Calculated properties

Compound & Symmetry & System & Method & Remark & Result \\
\hline
reaction CoCp(CO)2* → Co(CO)2* + (Cp)* on Si-terminated CoSi2(111) precovered with 6.1 Co per nm² & - & surface cell area 1.49 nm² & r2SCAN+rVV10//rev-vdW-DF2 & the same calculation in rev-vdW-DF2 missed its lab check on clean surfaces' barriers; may include the slab's own magnetism; DFT didn't follow the whole path & Ea,app (from the gas-phase reactant) -2.61 eV \\
wurtzite GaN & P63mc & N on Ga's site, charge -2, spin 1, about C1 symmetry & HSE06 & the state is in doubt; the ground state is unsure & net spin magnetization summed over all Ga sites 0.17 electrons; net spin magnetization summed over all N sites 1.83 electrons \\
non-crystalline In–Ga–Zn oxide with [In]:[Ga]:[Zn] = 2:1:1 & - & O atom (bonded to 2 In and 1 Ga; 3.47 Å from the defect) at an O vacancy with one H 2.1 Å away (charge -1; as H on metal; the missing O was bonded to 2 In and 1 Ga; the metals nearest to the vacant site are Ga at 1.5 Å, In at 1.7 Å, In at 2.3 Å, Ga at 3.8 Å and In at 3.9 Å) & r2SCAN & such values missed their lab check; a learned potential made the glass; metals trap two of the electrons, and in HSE06 such forms are almost never as stable as charge +1 & ¹⁷O C_Q 5.34 MHz; electric-field-gradient (EFG) asymmetry η 0.52 \\
wurtzite-phase Al0.75Sc0.25N in which arsenic occupies 4.17% of the anion positions & - & zero stress, one Al36Sc12N46As2 SQS supercell, best unconstrained minimum-energy path found for switching 48 f.u. & HSE06 on r2SCAN+rVV10 geometries & - & theoretical electronic band gap (at the transition state) 3.5 eV \\
NbSi2 & #180 & molybdenum substitutional on silicon (Mo_Si), element-rich limits at μi = μi(pure element) or where a vacancy formation energy reaches zero, other compounds neglected & RPBE on r2SCAN geometries & not checked against measurements & Mo impurity formation energy in the Nb-rich limit, referenced to bulk Mo 1.55 eV; Mo impurity formation energy in the Si-rich limit, referenced to bulk Mo 2.34 eV \\
N(Si)2(Ga) dangling-bond defect near the interfaces of Si3N4 with the polar faces of GaN & - & a-Si3N4/GaN(0001) Ga-face, interface 1, 1.3 Å into the a-Si3N4 & HSE06 & one site in one model; the glass itself may hold the carrier; the carrier is trapped on other atoms nearby; involves a charge at which the stack's own anions bond to each other; this method missed its lab check; includes rebonding & ΔQ between the relaxed geometries of charge states +1 and 0 4.6 amu^½ Å \\
As-vacancy defect near the interface of pseudomorphically strained Al0.25Ga0.75As on GaAs(001) & - & 2.1 angstroms inside the Al0.25Ga0.75As from interface 1, at a site with 1 Al and 3 Ga bonds & TASK & one site in one model; one charge is only metastable; the same calculation in HSE06 missed its lab check & +3/+2 trap level above the GaAs valence band edge -0.10 eV; +3/+1 trap level above the GaAs valence band edge -0.30 eV; +2/+1 trap level above the GaAs valence band edge -0.49 eV \\
α-cristobalite SiO2(101) with 4.9 single silanols per nm² & - & band of the bend of OH bonded to Si (mixed with the Si-O stretch of OH bonded to Si; motion of the slab's own bonds; the higher in wavenumber of 2 such; 2 modes per cell) at the reacting site after the step O-SiMe3* + MoO2Cl2 → O-MoO2Cl* + SiMe3Cl (earlier: SiMe3(NMe2) binds at O-H and loses NMe2 as HNMe2), 1.6 nm² cell & r2SCAN+rVV10 & the product may have lower forms & weight of the assigned motion in the band 44 % \\